First-principles data

compound; space group; system; theory; remark; energy relative to the Cm order with 60% unlike pairs [meV/atom]
Rb₂GeBr₃Cl₂I; P1; Cm ordered phase, 40% dissimilar pairs; LDA; doubtful: it includes the strain energy of another functional's geometry; 0.821